DFT results

Task: estimate the PBE result for ordered PdSi<sub>0.5</sub>Ge<sub>0.5</sub> (#26) (1/1 superlattice).
Answer: ρ 8.224 g/cm^3, average nearest-neighbor distance 2.485 Å, a 3.501 Å, unit-cell parameter b 6.275 Å, length of lattice vector c 5.763 Å and mean bond length at the Ge site for 8-fold coordination 2.654 Å

Q: What does PBE give for ZrHfLaCsO<sub>6</sub> (#38) (2/2 superlattice)?
A: The ρ is 7.129 g/cm^3, the average nearest-neighbor distance is 2.211 Å, the a is 16.77 Å, the unit-cell parameter b is 5.927 Å, the length of lattice vector c is 5.978 Å and the mean bond length at the Zr site for 6-fold coordination is 2.122 Å.

Q: What does MACE-MPA-0+D3(BJ) (machine-learned potential) give for a two-dimensional (2D) nanosheet of BiSbSeTe<sub>2</sub> (double layer, interlayer rotation 180°, Te–Te eclipsed across the interface)?
A: The bilayer E<sub>bind</sub> per unit area is 0.424 J/m2.

Task: estimate the r2SCAN result for CoPdGeSi (#6) (remark: doubtful: it includes the strain energy of another functional's geometry).
Answer: E<sub>form</sub> -0.28 eV atom⁻¹

Task: estimate the PBE result for Li2AgAuPd2O4 (Pmm2) (2 + 2 superlattice) (remark: doubtful: the gap is so narrow that the bands may be inverted).
Answer: electron band mass 0.77 m0

Q: What does HSE06 give for a two-dimensional (2D) nanosheet of GeBrI (double layer, interlayer rotation 180°, I–I eclipsed across the interface)?
A: The calculated smallest valence-to-conduction band gap at the same k-point is 2.970 eV.

Q: What does PET-OMat-S (machine-learned potential) give for CrTaTi<sub>2</sub>C<sub>2</sub> (#194)?
A: The G<sub>H</sub> is 108.2 GPa, the Hill-averaged Young's modulus is 281.2 GPa, the elastic tensor component C<sub>11</sub> is 401.8 GPa, the elastic tensor component C<sub>12</sub> is 154.6 GPa, the elastic tensor component C<sub>13</sub> is 146.0 GPa and the elastic tensor component C<sub>33</sub> is 411.0 GPa.

Q: What does MS2 give for a two-dimensional (2D) nanosheet of cobalt ditelluride (two monolayers in the same orientation, tellurium above tellurium)?
A: The work function φ is 5.23 eV.

Q: What does LDA give for Mo<sub>2</sub>VTiN<sub>4</sub> (#187) (1/1 superlattice)?
A: The electronic density of states near the Fermi level (within about 0.4 eV) is 0.328 states/eV per atom.

Task: estimate the r2SCAN+rVV10 result for Ni3Ga (Pm-3m).
Answer: electronic density of states near the Fermi level (within about 0.4 eV) 0.687 states/eV per atom, spin polarization near E<sub>F</sub> -53.17 % and largest local spin magnetic moment μ<sub>spin</sub> 0.365 μB

Task: estimate the rigid-ion Morse (force field) result for ordered Mg<sub>0.5</sub>Zn<sub>0.5</sub>O (#156) (1/1 superlattice).
Answer: cell volume per atom 11.8 Å^3/atom

Q: What does LDA give for a two-dimensional (2D) nanosheet of tungsten diselenide?
A: The conduction band minimum below the vacuum level is 3.68 eV.

Task: estimate the PET-OMat-S (machine-learned potential) result for CoNiSi2 (Pmm2).
Answer: cell volume per atom 11.4 Å^3/atom

Task: estimate the LDA result for B<sub>2</sub>AsSb (#160).
Answer: cell volume per atom 15.5 Å^3/atom

Q: What does PBEsol give for SnNiCuAg (#6) (4/4 superlattice)?
A: The ρ is 9.769 g/cm^3, the average nearest-neighbor distance is 2.661 Å, the a is 4.902 Å, the unit-cell parameter b is 4.390 Å, the length of lattice vector c is 11.02 Å and the lattice angle β of the conventional cell is 90.74 degrees.

Task: estimate the PBE result for a sheet of SnSb2Te4 (two layers, turned 180°, Te over Te).
Answer: conduction band minimum below the vacuum level 4.25 eV